Calculated properties

Task: estimate the transition-state theory on r2SCAN+rVV10 result for tetrakis(dimethylamido)hafnium adsorbed on a full inhibitor layer of dichlorodimethylsilane (bound by SiMe2Cl2 → SiC2H6* + 2 Cl*; 2.0 per nm²), less one molecule per cell, on bare W(110) (1.48 nm² cell, gas at 10 Pa) (remark: not checked against measurements; with estimated vibrations).
Answer: base-10 logarithm of the equilibrium fractional coverage of the intact adsorbate at 250 °C, without reactions -5.5

Task: estimate the transition-state theory on rev-vdW-DF2//r2SCAN+rVV10 result for (tert-butylimido)tris(dimethylamido)tantalum adsorbed on a full inhibitor layer of (dimethylamino)trimethylsilane (bound by SiMe3(NMe2) + H* → SiC3H9* + C2H7N; 2.8 per nm²), less one molecule per cell, on amorphous SiO2 with 4.1 OH per nm² (1.45 nm² cell, gas at 10 Pa) (remark: not checked against measurements; one patch of a glass that a learned potential made; the slab has a lower form; with estimated vibrations).
Answer: base-10 logarithm of the equilibrium fractional coverage of the intact adsorbate at 250 °C, without reactions -10.2